Sc2Se2Te (Immm, #71), biaxially strained by +1% in the (001) plane, cell otherwise fixed by hybrid DFT (HSE06) → average nearest-neighbor distance ⟨dNN⟩ 2.739 Å, d_min(Te–first shell) 2.918 Å, maximum distance from Te to its first-shell neighbors 2.918 Å
AuInSnTe4 (I-4, #82), in the unit cell of AgInSnTe4 by hybrid DFT (HSE06) → average nearest-neighbor distance ⟨dNN⟩ 2.781 Å, average distance from the Au site to its 4 nearest neighbors 2.771 Å